According to DFT (PBEsol), AlGa2Si3P3 in Cm has a harmonic mean of the directional hole effective masses of 0.285 m0, a shear modulus (VRH average) of 53.19 GPa, a Young's modulus (Voigt–Reuss–Hill average) of 132.5 GPa, a highest zone-center phonon frequency of the computed cell of 498.5 cm-1, a mixing energy relative to AlSiP and GaSiP in the R3m structure of 1.479 meV per atom and a Poisson's ratio (Hill) of 0.246.
According to HISS, NaBTiO4 in I-4 (remark: doubtful) has a harmonic mean of the directional hole effective masses of 3.430 m0.
At the SCAN level, orthorhombic Ba2CaS3 in Immm, orthorhombic shows a harmonic mean of the directional hole effective masses of 0.615 m0.
According to r2SCAN+D3(BJ), monoclinic ReMoVSe5Te in Cm, monoclinic has a harmonic mean of the directional hole effective masses of 1.710 m0 and a mixing energy relative to Mo2VSe5Te and Re2VSe5Te in the Cm structure of -37.24 meV per atom.
At the TASK level, triclinic CdHgV2O6 in P1, triclinic (remark: doubtful) shows a harmonic mean of the directional hole effective masses of 0.739 m0.
At the MS1 level, tetragonal BaSr2PbO5 in P-42m, tetragonal (remark: doubtful) shows a harmonic mean of the directional hole effective masses of 1.395 m0.
According to HISS, orthorhombic AlIn2As3 in Cmc2_1, orthorhombic has a harmonic mean of the directional hole effective masses of 0.209 m0 and a mixing energy relative to InAs and AlAs in the P63mc structure of 0.313 meV per atom.
According to r2SCAN meta-GGA, orthorhombic BaSrNiH4 in Cmcm, orthorhombic (remark: doubtful) has a harmonic mean of the directional hole effective masses of 1.021 m0.
At the r2SCAN+rVV10 level, monoclinic AsP5 in Cm, monoclinic shows a harmonic mean of the directional hole effective masses of 0.423 m0.
At the r2SCAN+D3(BJ) level, an ultrathin sheet of rhombohedral UO2F2 in R-3m, rhombohedral (4-layer slab) shows a harmonic mean of the directional hole effective masses of 4.920 m0.
At the r2SCAN meta-GGA level, trigonal RhTeBr in P3m1, trigonal (remark: doubtful) shows a harmonic mean of the directional hole effective masses of 1.514 m0.
At the DFT (PBEsol) level, triclinic Sr8Si3GeO16 in P1, triclinic (remark: doubtful) shows a harmonic mean of the directional hole effective masses of 2.473 m0.
At the DFT-LDA level, a sheet of Na2ZrCl6 in R-3 (2 layers) shows a harmonic mean of the directional hole effective masses of 4.667 m0.
At the DFT (PBEsol) level, trigonal Ba3Se2Po in P-3m1, trigonal shows a harmonic mean of the directional hole effective masses of 0.454 m0, a shear modulus (VRH average) of 20.18 GPa, a Young's modulus (Voigt–Reuss–Hill average) of 50.99 GPa, an elastic stiffness constant C11 of 61.08 GPa and an elastic stiffness constant C12 of 19.57 GPa.
According to r2SCAN meta-GGA, Na3Ba3AsSb2 in P-62m has a harmonic mean of the directional hole effective masses of 0.305 m0.
According to r2SCAN meta-GGA, RbAgH2Br4 in I222 (remark: doubtful) has a harmonic mean of the directional hole effective masses of 1.976 m0.